DFT results

| Compound | Symmetry | Theory | Remark | Result |
|---|---|---|---|---|
| Cs2ThI2Br4 | C2/m | DFT (PBEsol) | doubtful | directional harmonic mean hole mass ⟨1/mh*⟩⁻¹ 1.739 mₑ |
| Na2AuH5 | I4mm, tetragonal | PBEsol+D3 | - | directional harmonic mean hole mass ⟨1/mh*⟩⁻¹ 0.562 mₑ |
| Ca3SeC3 | P-6m2 | SG4 | - | directional harmonic mean hole mass ⟨1/mh*⟩⁻¹ 0.592 mₑ; modulus of rigidity (Hill average) 30.89 GPa; Hill-averaged Young's modulus 79.66 GPa; elastic constant C11 112.7 GPa; elastic constant C12 63.92 GPa |
| BaPb3O4 | I4mm | mBJ | - | directional harmonic mean hole mass ⟨1/mh*⟩⁻¹ 2.646 mₑ |